Computed values

- Ga₂InBAs₄(010) slab (#8), 5.9 Å thick layer: DFT-LDA (remark: doubtful: it includes the strain energy of another functional's geometry) surface energy per unit area 0.74 J m-2
- Pd₅V(010) slab (#65), 22.8 Å thick layer: r2SCAN+rVV10 (remark: doubtful: it includes the strain energy of another functional's geometry) surface energy per unit area 1.85 J m-2